PtAl2 (Fm-3m), migration of the Cl interstitial by PBEsol on rescaled r²SCAN geometries (remark: not checked against measurements; a lower, broken-up form of the interstitial isn't counted; an unconverged hop may be higher; the barrier differs much at the rougher settings that chose the path) => Em (3D diffusion, without ZPE) 0.39 eV, 3D diffusion barrier with r2SCAN zero-point correction 0.39 eV
Al3Sc (Pm-3m), H migration by the interstitial mechanism by r²SCAN+rVV10 on rescaled r²SCAN geometries (remark: not checked against measurements) => Em (3D diffusion, without ZPE) 0.16 eV, 3D diffusion barrier with r2SCAN zero-point correction 0.16 eV
TiC (Fm-3m), H migration by the interstitial mechanism by RPBE on rescaled r²SCAN geometries (remark: not checked against measurements) => Em (3D diffusion, without ZPE) 0.50 eV, 3D diffusion barrier with r2SCAN zero-point correction 0.29 eV
Ti (P63/mmc), migration of the N interstitial by PBEsol on rescaled r²SCAN geometries (remark: the same calculation in r2SCAN missed its lab check on diffusivities) => Em (3D diffusion, without ZPE) 2.39 eV, 3D diffusion barrier with r2SCAN zero-point correction 2.36 eV
Mo3Al (Pm-3n), migration of the Cl interstitial by RPBE on rescaled r²SCAN geometries (remark: not checked against measurements) => Em (3D diffusion, without ZPE) 0.30 eV, 3D diffusion barrier with r2SCAN zero-point correction 0.29 eV
Ni2Al3 (P-3m1), migration of the O interstitial by r²SCAN+rVV10 on rescaled r²SCAN geometries (remark: not checked against measurements; a lower path may have been missed; reaching this path from the most stable site may cost more) => Em (3D diffusion, without ZPE) 3.41 eV, 3D diffusion barrier with r2SCAN zero-point correction 3.42 eV
Zr (P63/mmc), migration of the N interstitial by r²SCAN (remark: this method missed its lab check on diffusivities) => Em (3D diffusion, without ZPE) 2.45 eV, activation barrier for 3D migration including zero-point vibrational energy 2.44 eV
NiAl (Pm-3m), Ar migration by the interstitial mechanism by r²SCAN (remark: not checked against measurements; the small cell strains the interstitial, raising its energy; the small cell strains the saddle, raising its energy) => Em (3D diffusion, without ZPE) 0.18 eV, activation barrier for 3D migration including zero-point vibrational energy 0.16 eV
RuAl (Pm-3m), C migration by the interstitial mechanism by r²SCAN+rVV10 on rescaled r²SCAN geometries (remark: not checked against measurements) => Em (3D diffusion, without ZPE) 1.74 eV, 3D diffusion barrier with r2SCAN zero-point correction 1.71 eV
TaN (P-6m2), migration of the B interstitial, stable configuration: substitutional B on the N sublattice plus the ejected N atom by r²SCAN (remark: not checked against measurements; the path seems to pass a lower site, so the real barrier is higher; reaching this path from the most stable site may cost more) => Em (3D diffusion, without ZPE) 2.76 eV, activation barrier for 3D migration including zero-point vibrational energy 2.75 eV
TiSi2 (Cmcm), migration of the O interstitial by RPBE on rescaled r²SCAN geometries (remark: not checked against measurements; reaching this path from the most stable site may cost more) => Em (3D diffusion, without ZPE) 0.94 eV, 3D diffusion barrier with r2SCAN zero-point correction 0.92 eV
Ni3Si (Pm-3m), C migration by the interstitial mechanism by r²SCAN+rVV10 on rescaled r²SCAN geometries (remark: not checked against measurements) => Em (3D diffusion, without ZPE) 2.15 eV, 3D diffusion barrier with r2SCAN zero-point correction 2.09 eV
NbAl3 (I4/mmm), F migration by the interstitial mechanism by RPBE on rescaled r²SCAN geometries (remark: not checked against measurements; a lower path may have been missed; the barrier differs much at the rougher settings that chose the path) => Em (3D diffusion, without ZPE) 0.98 eV, 3D diffusion barrier with r2SCAN zero-point correction 0.98 eV
Pt (Fm-3m), B migration by the interstitial mechanism by r²SCAN (remark: this method missed its lab check on diffusivities; run without spin, though r2SCAN would give the crystal moments) => Em (3D diffusion, without ZPE) 1.22 eV, activation barrier for 3D migration including zero-point vibrational energy 1.20 eV
Ni3Al (Pm-3m), migration of the Cl interstitial by r²SCAN+rVV10 on rescaled r²SCAN geometries (remark: not checked against measurements; run without spin, though r2SCAN would give the crystal moments; the small cell strains the interstitial, raising its energy; the small cell strains the saddle, raising its energy) => Em (3D diffusion, without ZPE) 1.19 eV, 3D diffusion barrier with r2SCAN zero-point correction 1.17 eV
Pd2Si (P-62m), F migration by the interstitial mechanism by r²SCAN+rVV10 on rescaled r²SCAN geometries (remark: not checked against measurements) => Em (3D diffusion, without ZPE) 2.09 eV, 3D diffusion barrier with r2SCAN zero-point correction 2.09 eV